Computed values

Task: estimate the transition-state theory on r2SCAN+rVV10 result for HfCl4 adsorbed on a full inhibitor layer of tris(dimethylamino)(methyl)silane (bound by SiMe(NMe2)3 + H* → SiC5H15N2* + C2H7N; 1.4 per nm²) on amorphous SiO2 surface with an OH density of 4.1 nm⁻² (1.45 nm² cell, gas at 10 Pa) (remark: not checked against measurements; one patch of a glass that a learned potential made; the slab has a lower form; with estimated vibrations).
Answer: base-10 logarithm of the equilibrium fractional coverage of the intact adsorbate at 250 °C, without reactions -5.3